First-principles data

With r2SCAN+rVV10, we obtain for the reaction Fe(hfac)* + Hhfac(g) → Fe(hfac)2* + H* (on O) at a top Fe atom (originally bonded to 5 O) on pristine α-Fe2O3(01-12) (periodic surface cell, 1.35 nm² in area) (remark: not checked against measurements; a state may be metastable; crowded by its periodic images) a reaction energy for uptake of the ligand of -1.15 eV. Calculations on F_i in a-InGaZnO4 (site where it relaxes to a fluoride ion in charge state -1, d(F–In) = 2.10, 2.32 Å, d(F–Zn) = 2.24 Å, EF = E_CBM, μ_F = ½E(F2)) with r²SCAN (remark: a learned potential made the glass; not checked against measurements; one site in one model; includes a lasting rearrangement of the glass) yield an energy required to form the defect in charge state -1 of -3.43 eV. With r²SCAN, we obtain for the F-decorated V_N near the interface between Si3N4 and the polar GaN surfaces (amorphous Si3N4 on GaN(0001) (Ga face), interface no. 1, 5.1 Å from the interface into the Si3N4) (remark: one site in one model; includes a wider rearrangement of the stack; not checked against measurements) an energy change upon passivation, with atoms supplied by or released as F2 molecules and the Fermi energy at the center of the GaN bandgap (negative when exothermic) of -3.29 eV and a reaction energy for defect + HF → passivated defect + 1/2 H2 (negative if exothermic), Fermi level at midgap of GaN of -0.47 eV. With rev-vdW-DF2, we obtain for the reaction HCOOH* → HCO* + OH* on Ir(211) precovered with 1.6 (MeCp) per nm² (slab area 1.82 × 10⁻¹⁴ cm² per cell) (remark: this method missed its lab check on clean surfaces' barriers; the clean surface's cell may differ in width) a TS energy shift, covered minus clean surface, gas-referenced of 0.00 eV.